the reaction SiH3Cl* → SiH3* + Cl* on Si-terminated IrSi(011) (axes b < a < c) precovered with 4.4 PF3 per nm² (1.57 nm² of surface per periodic cell) was studied in r2SCAN+rVV10//rev-vdW-DF2 (remark: the same calculation in rev-vdW-DF2 missed its lab check on clean surfaces' barriers; an adsorbed state may be short-lived; only an estimate, as no saddle converged), where its transition-state energy relative to the separately adsorbed products equals 1.13 eV.
Within RPBE//rev-vdW-DF2, the reaction CH3* → CH2* + H* on Si-terminated NbSi2(10-12) precovered with 7.8 CH3 per nm² (1.53 nm² of surface per periodic cell) (remark: the surface itself rearranges; an adsorbed state may be short-lived; the layer rearranges into a higher form than its reference, and a lower one may exist; may include a further rebuilding of the surface) is found to have a transition-state energy relative to the separately adsorbed products of 0.83 eV.
Within RPBE//rev-vdW-DF2, the SiH3Cl* → SiH3* + Cl* elementary reaction on Si-terminated Mo3Si ((110) facet) with an Cl precoverage of 8.9 per nm² (1.35 nm² of surface per periodic cell) (remark: the layer rearranges into a higher form than its reference, and a lower one may exist; the saddle has no imaginary mode on a rigid slab; DFT didn't follow the whole path) is found to have a transition-state energy relative to the separately adsorbed products of 0.99 eV.
Within optB88-vdW//rev-vdW-DF2, dissociation of adsorbed Si2H6 into SiH3SiH2* and H* on Ni-terminated δ-Ni2Si(100) (lattice parameters b < a < c) bearing 5.7 Cl atoms per nm² (1.05 nm² of surface per periodic cell) (remark: the same calculation in rev-vdW-DF2 missed its lab check on clean surfaces' barriers; the layer rearranges into a higher form than its reference, and a lower one may exist; an adsorbate has partly split; the barrier may be too high, as the path starts above the reactants' lowest state; the saddle has no imaginary mode on a rigid slab) is found to have a transition-state energy relative to the separately adsorbed products of 0.98 eV.